{"formula": "α-cristobalite SiO2(101) with a single-silanol density of 4.9 nm⁻²", "case": "gain peak (mostly the antisymmetric C-H stretch of CH3 bonded to C) in the infrared difference spectrum (after less before, reacting groups only, field normal to the surface, 20 cm-1 line width) of the step O-SiMe3* + ZnEt2 → O-ZnEt* + SiMe3Et (earlier: SiMe3(NMe2) binds at O-H and loses NMe2 as HNMe2), 1.6 nm² cell", "xc": "r²SCAN+rVV10", "remark": "not checked against measurements; the product may have lower forms", "height-matched single-line IR intensity gained per simulation cell [km/mol]": 19}